First-principles data

When Zr4N3O in Cmmm is calculated with DFT (PBEsol), the transverse acoustic velocity v_T in polycrystalline form is 4.259 km/s and the θ_D from elastic constants is 619.5 K. We ran DFT (PBEsol) on CoCu4 in R-3m and found that its transverse acoustic velocity v_T in polycrystalline form is 2.707 km/s and its θ_D from elastic constants is 405.0 K.